Simulation summary

Within r²SCAN, the barium hafnium indium silicide BaHfInSi₂ in Cmmm (at p = 0.5 GPa) is found to have an electronic density of states near the Fermi level (within about 0.2 eV) of 0.348 states/eV per atom.
Within GGA-PBEsol, intermetallic Mn₃Al in I4/mmm (ε_biax = +2% in the (001) plane, all other strains zero) is found to have a magnetization M of 0.36 μB/atom.